NiAl (Pm-3m), cleavage through a sheet of Cu on Ni sites in the (110) plane, 2.16 Cu per nm² or 1 per 4 primitive cells of the plane, neutral cell, cut between atomic planes 2.02 Å apart, with Ni and Al outermost on both sides, with Cu on the relaxed surface after cleaving by r²SCAN => work function (of the face with Cu) 4.8 eV